Calculated properties

[BEEF-vdW] In2Cu2BiSb (space group P-4m2) (remark: doubtful: it includes the strain energy of another functional's geometry): alloy formation enthalpy from the F-43m parent compounds InCuSb and InCuBi = -0.243 meV per atom